{"compound": "P63mc ZnO containing 2.6×10²¹ cm⁻³ of Y_Zn substitutional defects (6.25% of Zn sites)", "system": "periodic neutral impurities, r2SCAN lattice of the undoped host, spin-orbit coupling neglected", "method": "TASK on r²SCAN geometries", "remark": "the same calculation in HSE06 missed its lab check", "Fermi level above the valence band edge [eV]": 3.667, "rise of the absorption edge [eV]": 1.836, "optical effective mass of the electrons [m_e]": 0.556, "unscreened plasma energy [eV]": 2.56}
{"compound": "free pair of neutral neon and sulfur atoms", "system": "lowest state found, referenced to the free atoms", "method": "scalar-relativistic Hartree-Fock", "remark": "not checked against measurements", "interaction energy (0.8 Å apart) [eV]": 88.20, "interaction energy (0.9 Å apart) [eV]": 53.20, "interaction energy (1 Å apart) [eV]": 33.20, "interaction energy (1.1 Å apart) [eV]": 21.44, "interaction energy (1.2 Å apart) [eV]": 14.37, "interaction energy (1.3 Å apart) [eV]": 10.02}
{"compound": "an O vacancy with added 2 F near the interface of amorphous Al2O3 on amorphous InGaZnO4", "system": "1.4 Å into the amorphous Al2O3 from interface 2", "method": "HISS", "remark": "one site in one model; shallow levels aren't counted", "stable charge across the gap of amorphous InGaZnO4 [e]": 0.00}
{"compound": "Hf₀.₅Zr₀.₅O₂:Ce (12.5 cat%) in the monoclinic P21/c phase", "system": "on a (111) polar-phase template at +2% epitaxial strain, in its own energetically favored orientation, one Hf₁₄Zr₁₄Ce₄O₆₄ quasirandom configuration", "method": "LDA", "remark": "not checked against measurements", "mean static permittivity (at fixed strain)": 21.8, "static permittivity normal to the film (at fixed strain, with its long axis at about 55° to the film's normal, its twofold axis at about 55° to the film's normal and the normal within its obtuse angle)": 22.5, "mean optical permittivity": 5.64, "lowest principal static permittivity (at fixed strain)": 19.3, "middle principal static permittivity (at fixed strain)": 22.4, "highest principal static permittivity (at fixed strain)": 23.8}